Compound  Space group  System  Functional  Remark  Result  measured
WMo3S3Te5  Cm  -  r2SCAN+rVV10  -  theoretical widest gap near the Fermi level 0.569 eV; theoretical gap between filled and empty levels 0.569 eV  -
AlB2N3  -  nanosheet  LDA (VWN)  doubtful: it includes the strain energy of another functional's geometry  energy of mixing from BN and AlN as such sheets 122.0 meV/atom  -
In3Se2S  Cm  nanosheet, 2-layer-thick film  PET-OMAD-S+D3(BJ) (machine-learned potential)  -  cleavage energy 0.50 J/m2  -
MoPt2  -  (001)-oriented film, ~12 Å thick, outermost Pt replaced by Ag  DFT-PBEsol  -  mean distance to the nearest neighbour 2.712 Å; height between the outermost atoms 11.33 Å; distance from a replaced site to the nearest atom of the rest of the film 2.845 Å  -
MnFe  P4/mmm  (101) slab, film thickness 11.9 Å  DFT-PBEsol  doubtful  surface energy 2.93 J/m2  -
MoRu  Pm-3m  (110) slab, film thickness 11.0 Å  r2SCAN+D3(BJ)-ATM  -  theoretical band gap 0.00 eV  bulk Mo0.5Ru0.5 (alloy): band gap 0 eV (a metal, no gap)
lautite (CuAsS)  -  (010) slab, film thickness 3.8 Å  rSCAN  doubtful: it includes the strain energy of another functional's geometry  surface energy 0.41 J/m2  -
γ-MoC  P-6m2  -  DFT-PBE  -  lattice constant a 2.912 Å; lattice constant c 2.824 Å; density 8.642 g/cm³; mean distance to the nearest neighbour 2.196 Å; shortest distance between two atoms 2.196 Å  a = 2.893 Å (simple hexagonal), density 8.774 g/cm³ (WC type, 298 K, theoretical, from lattice constants)